First-principles data

a collision-limit estimate on r²SCAN-D4//PBE0-D3(BJ) run on gas-phase reaction VBr4 → VBr3 + Br (remark: not checked against measurements; the program warned about an electronic state) finished: common logarithm of an upper bound on the high-pressure-limit rate constant in s⁻¹ at 200 °C = -13.0, common logarithm of an upper bound on the high-pressure-limit rate constant in s⁻¹ at 300 °C = -7.7, common logarithm of an upper bound on the high-pressure-limit rate constant in s⁻¹ at 400 °C = -4.0
DFT (r2SCAN) run on HZO in P1̄, Mgᵢ defect, chemically ordered alloy (remark: a lower state may be missing) finished: unpaired-spin count for q = +2 = 0.0, unpaired-spin count for q = +1 = 1, local magnetic moment on the Mg atom in charge state +1, within its PAW sphere = 0.01 Bohr magnetons
r²SCAN+rVV10 run on initially bare Cu(110), after adsorbing 16.7 Cl per nm², removal of one surface atom as Cu(g), 0.72 nm² cell (remark: not checked against measurements; a rebuilt layer, which a real surface needn't reach; an upper bound) finished: removal energy of the most easily removed site found, with surface species providing any ligands = 4.06 eV
r²SCAN-D4//ωB97X-D3(BJ) run on gas-phase dissociative electron attachment e⁻ + Ru(allyl)2 → Ru(allyl)⁻ + allyl (remark: not checked against measurements; a ground state's spin is unsure; lacks the spin-orbit correction) finished: E_th (thermochemical, 0 K) = 2.66 eV
RPBE//rev-vdW-DF2 run on N2H4(ads) → NH2NH(ads) + H(ads) on Ru(0001) at an O precoverage of 11.8 nm⁻², simulation cell of 1.02 nm² in the surface plane (remark: not checked against measurements) finished: reaction energy with each species adsorbed separately = 0.45 eV
r²SCAN with HSE06 band edges run on Al7 N8 Sc1 in Cm, Sb_{Sc} defect, chemically ordered alloy, elemental reservoirs (Δμ_i = 0 for all species) (remark: not checked against measurements) finished: defect formation energy with E_F halfway between the VBM and CBM = 5.59 eV, lowest-formation-energy charge state at midgap = 2 e
HSE06 on r²SCAN+rVV10 geometries run on polar orthorhombic Hf₀.₇₅Zr₀.₂₅O₂ (S.G. 29, Pca21), 4.69% O site vacancies, uncompensated, zero stress, single Hf₂₄Zr₈O₆₁ SQS, lowest-energy unconstrained switching path found, 32 f.u. reversed (remark: the saddle is unconfirmed) finished: calculated band gap E_g (at the transition state) = 1.86 eV
transition-state theory on r²SCAN+rVV10 run on ruthenium adatom on tantalum (100) (remark: this method missed its lab check on barriers) finished: surface-diffusion hop rate per path, lowest-barrier direction, 25 °C = 8.1e-20 s⁻¹, surface-diffusion hop rate per path, lowest-barrier direction, 100 °C = 1.8e-13 s⁻¹, surface-diffusion hop rate per path, lowest-barrier direction, 250 °C = 3.1e-06 s⁻¹, surface-diffusion hop rate per path, lowest-barrier direction, 400 °C = 0.032 s⁻¹
DFT (r2SCAN) run on near-interfacial V_O defect with one F atom added, a-Al₂O₃ on a-SiO₂, 0.6 angstroms inside the Al₂O₃ (amorphous) from interface 1 (remark: one site in one model; the glass itself may hold the carrier; includes a wider rearrangement of the stack; an unsure charge correction; the same calculation in HSE06 missed its lab check) finished: +1/-1 trap level above the valence band edge of amorphous Al₂O₃ = 3.60 eV
ωB97M-V//ωB97X-D3(BJ) run on the gas-phase dissociative electron attachment e⁻ + TiCl3(StBu) → TiCl3 + StBu⁻ (remark: not checked against measurements; far from the other functionals) finished: E_th (thermochemical, 0 K) = 0.45 eV
ωB97X-D3(BJ) run on the reactant complex of the gas-phase reaction SiCl(CH3)3 + Si(O)(OSiH3)2 → Si(CH3)3(OSiCl(OSiH3)2), singlet; second reactant: a molecular model of a silanone, which is an Si=O; surface modeled: silica finished: ΔS with respect to the free reactants at 298 K and 1 bar = -170.9 J/(mol K), total Hirshfeld charge of the reactant 1 fragment = 0.29 e
HSE06 + Boltzmann transport with a constant mean free path run on cubic Laves phase SrPd2 in Fd-3m, r2SCAN structure (remark: the same calculation in r2SCAN missed its lab check; the mean Hall coefficient's sign depends on the scattering that is assumed) finished: ordinary low-field Hall coefficient R_H at 295 K (negative for electrons) = -16.4 ×10⁻¹⁰ m³/C
r²SCAN+rVV10 run on wurtzite GaN with Mg on 4.17% of the cation sites and Ta on 2.08% of the cation sites, stress-free, one quasi-random Ga45Mg2TaN48 cell (remark: not checked against measurements) finished: electromechanical coupling factor kt² = 2.0 %
DFT (r2SCAN) run on Si₃N₄/Si(001) interface with a nearby nitrogen vacancy, 2.1 Å into the amorphous Si3N4 from interface 1, total charge +1, reaction: among the atoms of the N vacancy + H2, a step that breaks Si-Si and H-H and forms Si-H and Si-H (remark: one path at one site in one model; a more direct path may be much lower; only H's modes are counted; not checked against measurements) finished: ZPE correction to the forward barrier (H) = 0.005 eV, change in forward barrier height due to zero-point energy, deuterated = 0.003 eV, zero-point correction to the reverse barrier with hydrogen = -0.105 eV, ΔE_ZPE,rev (D) = -0.074 eV, reaction-energy shift from zero-point motion for ¹H = 0.109 eV, zero-point energy correction to the reaction energy, with deuterium = 0.077 eV
HSE06-D3(BJ)//r²SCAN+rVV10 run on a-SiO₂ (4.1 OH/nm²), tetrakis(tert-butoxo)hafnium adsorbed on a full inhibitor layer of acetic acid (bound by AcOH + OH* → C2H3O2* + H2O; 3.4 per nm²), less one molecule per cell,, 1.45 nm² of surface per supercell (remark: not checked against measurements; one patch of a glass that a learned potential made; the slab has a lower form) finished: energy change on adsorption of the intact molecule (negative if bound) = -1.09 eV
ωB97M-V//ωB97X-D3(BJ) run on the gas-phase dissociation ZnMeBr → ZnBr + CH3 (remark: not checked against measurements) finished: bond dissociation energy at 0 K = 3.17 eV
r²SCAN-D4//ωB97X-D3(BJ) run on gas-phase ion-pair formation e⁻ + Ru(NMe2)2 → Ru(NMe2)⁺ + NMe2⁻ + e⁻ (remark: not checked against measurements; a ground state's spin is unsure) finished: E_th (thermochemical, 0 K) = 9.19 eV
harmonic transition-state theory on rev-vdW-DF2 run on the reaction MoO(OH)* + H* → MoO* + H2O* on Mo/Si-terminated tetragonal MoSi2(110) (remark: this method missed its lab check on barriers; the saddle is only one stage's, and another may be higher; DFT didn't follow the whole path) finished: 200 °C forward rate constant per site at unit coverages, log10(k/s⁻¹) = -8.5, 300 °C forward rate constant per site at unit coverages, log10(k/s⁻¹) = -4.7, 400 °C forward rate constant per site at unit coverages, log10(k/s⁻¹) = -2.0, base-10 logarithm of the per-site reverse rate constant in s⁻¹ at 300 °C and unit coverages = 9.9
transition-state theory on rev-vdW-DF2//r²SCAN+rVV10 run on clean silicon (001) 2×1 surface with one tin atom just beneath the site, reaction AsH3(g) → AsH2* + H* (dissociative adsorption) at the two atoms of one dimer (bare Si and bare Si), slab model with a 2.36 nm² lateral cell (remark: r2SCAN+rVV10 missed its lab check on barriers; the adsorbed state is at another site) finished: log10 k (s⁻¹) for barrier crossing from the adsorbed state, 400 °C = 8.4, log10 k (s⁻¹) for barrier crossing from the adsorbed state, 600 °C = 9.4, log10 k (s⁻¹) for barrier crossing from the adsorbed state, 800 °C = 10.0, log10 k (s⁻¹) for barrier crossing from the adsorbed state, 1000 °C = 10.4
transition-state theory on r²SCAN+rVV10 run on clean (001) surface of C54-TiSi₂, tetrakis(dimethylamido)hafnium adsorbed on a full inhibitor layer of pyridine (bound by pyridine → C5H4N* + H*; 3.8 per nm²), less one molecule per cell,, cell footprint 1.57 nm², gas pressure set to 10 Pa (remark: not checked against measurements; the slab has a lower form; with estimated vibrations) finished: base-10 logarithm of the equilibrium fractional coverage of the intact adsorbate at 250 °C, without reactions = -6.9
rev-vdW-DF2//r²SCAN+rVV10 run on fully H-covered 4H-SiC(0001) with one adatom on each top Si site, reaction Si-H* + Ru(EtCp)2 → Si-Ru(EtCp)* + EtCpH (Ru(EtCp)2 = bis(ethylcyclopentadienyl)ruthenium), 0.98 nm² of surface per supercell (remark: r2SCAN+rVV10 missed its lab check on barriers; a lower path may exist; on the hexagonally stacked one of this polytype's two terraces; the saddle covers only part of the step; the saddle may be that of another motion) finished: apparent barrier (transition state vs. separated reactants) = 2.66 eV
r²SCAN-D4//ωB97X-D3(BJ) run on reaction InCl₃(CO)(g) + e⁻ → InCl₂(CO)⁻(g) + Cl(g) (remark: not checked against measurements) finished: E_th (thermochemical, 0 K) = 0.65 eV
ωB97X-D3(BJ) run on gaseous CClBr2I, name: dibromochloroiodomethane finished: bond angle ∠(Cl–C–I) = 110 deg
transition-state theory on rev-vdW-DF2//r²SCAN+rVV10 run on hydroxylated monoclinic HfO2(001), with 7.6 bridging OH per nm², reaction O-H* + GaMe3 → O-GaMe2* + CH4 (first ligand exchange), simulation box cross-sectional area: 1.06 nm2 (remark: r2SCAN+rVV10 missed its lab check on barriers) finished: log10 of the reaction rate per free site (s⁻¹) from the gas phase at 1 Torr and 200 °C = 4.3, log10 of the reaction rate per free site (s⁻¹) from the gas phase at 1 Torr and 300 °C = 3.5, log10 of the reaction rate per free site (s⁻¹) from the gas phase at 1 Torr and 400 °C = 3.0, log10 k for the surface reaction of the adsorbed reactant (k in s⁻¹, 100 °C) = 7.1, log10 k for the surface reaction of the adsorbed reactant (k in s⁻¹, 200 °C) = 8.3, log10 k for the surface reaction of the adsorbed reactant (k in s⁻¹, 300 °C) = 9.2